Computed values

When substitutional Sb on the In site (Sb(In)) in In3AlAs4 (space group P-43m) (an ordered alloy) is calculated with DD-RSH-CAM (remark: spin-orbit coupling matters here, and is left out), the (2+/+) charge transition level above the VBM is 0.77 eV, the (2+/+) charge transition level below the CBM is 0.38 eV, the (+/0) charge transition level above the VBM is 1.11 eV and the (+/0) charge transition level below the CBM is 0.04 eV.
We ran B3LYP-D4/C-PCM with no outer waters on aqueous-phase [Si(C4H4O5)(OH)2(H2O)] (trigonal bipyramidal, singlet, ligand bound by 1 alcohol O and 1 carboxyl O, protonated at carboxyl O; ligand, in any protonation state: L-malate) and found that its bond length from Si to the ligand's alcohol O is 1.665 Å, its bond length r(Si–O) to the ligand's carboxyl group is 1.767 Å, its Si–OH bond length is 1.644 Å and its silicon–water bond length is 2.014 Å.
When the reaction GeH4(g) → GeH3* + H* (dissociative adsorption) at the two atoms of one dimer (bare Si and bare Si) on clean Si(001)-2x1, one subsurface Sn just under the site (2.36 nm² cell) is calculated with r2SCAN+rVV10 (remark: this method missed its lab check on barriers), the activation barrier relative to the adsorbed state is 0.30 eV, the TS energy vs. separated reactants is -0.12 eV and the backward reaction barrier is 2.27 eV.
When the gas-phase oxidative addition of NH3 to IrCl(CO)3 to form IrH(NH2)Cl(CO)3 is calculated with ωB97X-D3(BJ), the internuclear distance R(N-H) of the ruptured bond in the reaction product is 2.56 Å, the product Mayer bond order for the broken nitrogen–hydrogen bond is 0.00, the new Ir–N bond length in the product is 2.06 Å, the Ir–N Mayer bond order in the product (new bond) is 0.82, the new Ir–H bond length in the product is 1.59 Å and the Ir–H Mayer bond order in the product (new bond) is 0.79.
We ran LC-ωPBE-D3(BJ)/SMD//B3LYP-D4 with no outer waters on the aqueous conversion of [As(C6H4O2)(OH)4]⁻ (octahedral, singlet, ligand bound by 2 phenolic O) to [AsO2(C6H5O2)(OH)]⁻ (tetrahedral, singlet, ligand bound by 1 phenolic O, protonated at phenolic O) (balanced by liquid water; ligand, in any protonation state: catecholate) (remark: not checked against measurements) and found that its standard Gibbs free energy change at 25 °C is 10.9 kJ mol⁻¹.
When an O atom (bonded to 1 Ga and 3 Zn; 3.29 Å from the defect) at interstitial H (charge -1; as a hydroxyl; nearest metals Zn at 2.4 Å, Zn at 2.4 Å, Zn at 2.4 Å, Ga at 2.9 Å and Zn at 2.9 Å) in amorphous oxide of Ga and Zn in the atomic ratio 1:5 is calculated with r2SCAN meta-GGA (remark: not checked against measurements; a learned potential made the glass; metals trap two of the electrons, and in HSE06 such forms are almost never as stable as charge +1; without the cell's charged background, about 0.2 eV higher per unit of positive charge; with the core hole its sign may differ), the initial-state O 1s core-level binding energy shift relative to the O average in the defect-free film is 0.29 eV and the initial-state O 1s core-level binding energy shift relative to the same atom in the defect-free structure is 0.05 eV.
When HCHO* → CH2* + O* on Ru/Si-terminated RuSi(110) with the CsCl structure is calculated with optB88-vdW//rev-vdW-DF2 (remark: not checked against measurements), the energy of reaction with all species adsorbed separately is -0.22 eV.
When an O atom (bonded to 2 In and 1 Zn; 3.41 Å from the defect) at interstitial H (charge +1; as a hydroxyl; nearest metals Ga at 2.5 Å, Zn at 2.6 Å, In at 2.7 Å, In at 2.9 Å and In at 3.1 Å) in amorphous indium gallium zinc oxide with an atomic ratio of In:Ga:Zn = 3:1:1 is calculated with LAK on r2SCAN geometries (remark: such values missed their lab check; a learned potential made the glass), the C_Q (e²qQ/h) of ¹⁷O is 4.13 MHz.
When the gas-phase electron-impact dissociative ionization RhCl(OH) + e⁻ → OH⁺ + RhCl + 2e⁻ is calculated with r2SCAN-D4//ωB97X-D3(BJ) (remark: not checked against measurements), the thermodynamic threshold energy at 0 K is 16.20 eV.
We ran r2SCAN with HSE06 band edges on F at an interstitial site (F(i)) in fluorite ceric oxide (with chemical potentials relative to the elements of 0 eV for F) (remark: a lower state may be missing; the guest may have taken a host atom's site; not checked against measurements) and found that its E_form at the VBM (q = +3) is -4.24 eV and its E_form at the VBM (q = +1) is -2.38 eV.
When the gas-phase reaction Ti(NMe2)3(OEt) → Ti(NMe2)3(OH) + C2H4 is calculated with ωB97M(2)//PBE0-D3(BJ) (remark: not checked against measurements), the ΔH‡ (298 K), one step is 271.1 kJ mol⁻¹.
When polar orthorhombic (Pca21) HfO2 with In on 18.8% of the cation sites and compensating vacancies on 4.69% of the O sites (stress-free, one quasi-random Hf26In6O61 cell) is calculated with HSE06 hybrid DFT (remark: not checked against measurements; the polar phase is strongly distorted), the mean optical dielectric constant is 4.32.
When the reaction SiMe2(nOct)(NMe2) → SiMe2(nOct)* + NMe2* (SiMe2(nOct)(NMe2) = (dimethylamino)dimethyl(octyl)silane) on bare Cu(111) (1.48 nm² cell, gas at 10 Pa) is calculated with transition-state theory on rev-vdW-DF2//r2SCAN+rVV10 (remark: this method missed its lab check on sticking probabilities; crowded by its periodic images; the product can fall back, so it assumes a further step that takes 1 s; with estimated vibrations), the log10 of net reaction events per site per second at 150 °C, disregarding competing reactions is -9.8, the log10 of net reaction events per site per second at 250 °C, disregarding competing reactions is -10.8, the log10 of net reaction events per site per second at 350 °C, disregarding competing reactions is -11.9 and the log10 of net reaction events per site per second at 450 °C, disregarding competing reactions is -12.7.
When ZrO2:Al,F (P21/c monoclinic) with 6.25% cation-site Al and 3.12% anion-site F (stress-free, one quasi-random Zr30Al2O62F2 cell) is calculated with DFT-LDA (remark: not checked against measurements), the minimum pseudocubic lattice parameter is 5.076 Å, the pseudocubic lattice parameter b_pc, with a_pc ≤ b_pc ≤ c_pc is 5.132 Å and the longest cell edge in the pseudocubic setting is 5.258 Å.
We ran r2SCAN+rVV10 on an adsorbed titanium atom on a freestanding β-Sb monolayer and found that its q at E_F = E_VBM + E_g/2 is 0.00 e.
When Al substituting for Sc at the coincidence interface of Al3Sc(111) with Ta-terminated WC-type TaN(0001) (one antisite atom per 0.87 nm², matched at 1:4 surface cells, rotated by 0°, TaN strained by -1.6% and -1.6%) is calculated with GGA-PBEsol (remark: the same calculation in r2SCAN missed its lab check; an idealized interface, with no sites tried inside the TaN; the conductor would break within itself first), the change in work of separation per antisite atom from the Rice–Wang model, antisite on the TaN fracture surface, negative for embrittlement is 0.78 eV.
We ran PBEsol on rescaled r2SCAN geometries (VASP) on Ag-site Pd at the (111) ISF in metallic silver (Ag) (space group Fm-3m) (relative to its site in the bulk) (remark: not checked against measurements) and found that its E_site at d = 1.2 Å from the fault center (hexagonal layer) is 0.029 eV, its site energy at 3.6 Å from the fault center (cubic stacking) is 0.010 eV and its site energy at 5.9 Å from the fault center (cubic stacking) is 0.000 eV.
When gas-phase ligand exchange between Ti(CH3)Cl3 and AlH3 to form TiHCl3 and AlH2(CH3) is calculated with PBE0-D3(BJ)//ωB97X-D3(BJ) (remark: not checked against measurements), the ΔH of reaction at 298 K is 17.9 kJ mol⁻¹.
When the reaction Ta(NtBu)(NMe2)3 → Ta(NtBu)(NMe2)2* + NMe2* (Ta(NtBu)(NMe2)3 = (tert-butylimido)tris(dimethylamido)tantalum) at a full inhibitor layer of butanethiol (bound by BuSH → C4H9* + S* + ½ H2; 2.7 per nm²), less one molecule per cell, on clean W(110) (1.48 nm² cell) is calculated with r2SCAN+rVV10 (remark: the inhibitors move aside, over an unknown barrier), the transition-state Ta–N distance (reacting atoms) is 2.98 Å and the transition-state N–W distance (reacting atoms) is 2.05 Å.
We ran LAK with a full core hole on r2SCAN geometries on an O atom (neighbours Zn at 1.98 Å (which has 4 O), Zn at 1.99 Å (5 O), In at 2.04 Å (4 O), Zn at 2.18 Å (4 O); 3.21 Å from the defect) at an O vacancy (charge +2; the missing O was bonded to 2 In and 1 Ga; nearest metals Ga at 1.9 Å, In at 2.4 Å, In at 2.6 Å, Ga at 3.5 Å and Ga at 3.5 Å) in amorphous InGaZnO4 (cooled at 270 K/ps) (1 eV broadening, energy scale calibrated to ZnO's measured peak) (remark: not checked against measurements; a learned potential made the glass) and found that its σ_peak (O K-edge absorption, 1st of 5 peaks) is 0.34 Mb, its O K-edge XANES peak height (absolute cross section, 2nd of 5 peaks) is 0.97 Mb, its oxygen K-edge X-ray absorption cross section at peak 3 of 5 is 0.71 Mb, its O K-edge XAS peak cross-section (peak 4 of 5) is 0.50 Mb and its O K-edge XAS peak cross-section (peak 5 of 5) is 0.42 Mb.
When the reaction [WOF5(OH)]²⁻ + HF ⇌ [WOF6]²⁻ + H2O in aqueous solution is calculated with PBE0-D3(BJ)/SMD//B3LYP-D4 with no outer waters (remark: not checked against measurements, and ωB97M-V/SMD's mean absolute error on binding constants is 8.1 log units), the log K at 25 °C is 7.1.
When beta-tungsten monoboride (r2SCAN structure, axes c < a < b) is calculated with r2SCAN + SOC, the ρλ along the a axis at constant λ is 9.34 ×10⁻¹⁶ Ω m², the ρ₀λ product along b (constant mean free path approximation) is 7.86 ×10⁻¹⁶ Ω m², the product of bulk resistivity and electron mean free path for current along c, with constant mean free path is 5.73 ×10⁻¹⁶ Ω m² and the ρ_0λ from the directionally averaged conductivity in the constant-mean-free-path approximation is 7.34 ×10⁻¹⁶ Ω m².
We ran r2SCAN meta-GGA on the Ga vacancy at the threading screw (c-type) dislocation in GaN (space group P63mc) (Burgers vector [0001], line along [0001], lowest core structure found, one defect per 10.4 Å of line) (remark: this method missed its lab check in Si) and found that its E_b to the dislocation (E_b > 0 attractive), E_F at midgap, q_core = +1, q_bulk = -1 is 6.14 eV, its defect–dislocation binding energy for q = +1, positive for attraction is 7.45 eV, its defect–dislocation binding energy for q = 0, positive for attraction is 6.36 eV and its defect–dislocation binding energy for q = -1, positive for attraction is 5.82 eV.
We ran B2GP-PLYP-D3(BJ)//ωB97X-D3(BJ) on gaseous Cu(NH2)(acac) (name: (acetylacetonato)(amido)copper) (remark: not checked against measurements; the double hybrid and the other functionals disagree) and found that its electron affinity (vertical) is 1.58 eV, its AEA is 2.26 eV and its VDE (anion) is 3.28 eV.